With r²SCAN+rVV10//rev-vdW-DF2, we obtain for CH3NH2(a) → CH2NH2(a) + H(a) on the Al-terminated (001) face of θ-CuAl2 (remark: not checked against measurements) a reaction energy (each species adsorbed separately) of 0.40 eV. With optB88-vdW//rev-vdW-DF2, we obtain for CoCl2* + Si* -> CoCl* + SiCl* on Co (0001) (remark: this method puts whole depositions too far uphill) a reaction energy (each species adsorbed separately) of 0.13 eV. With RPBE//rev-vdW-DF2, we obtain for SiBr3I* → SiBr2I* + Br* on the Si-terminated tetragonal MoSi2(112) surface (remark: not checked against measurements; an adsorbate has partly split) a reaction energy (each species adsorbed separately) of -1.47 eV. With HSE06-D3(BJ)//r²SCAN+rVV10, we obtain for the reaction MeSO3H → O3SMe* + H* (by O-H scission; MeSO3H = methanesulfonic acid) on amorphous HfO2 surface with an OH density of 6.7 nm⁻² (simulation cell cross-section 1.19 nm²) (remark: not checked against measurements; one patch of a glass that a learned potential made) a reaction energy (from the separated reactants to the adsorbed products) of -2.18 eV.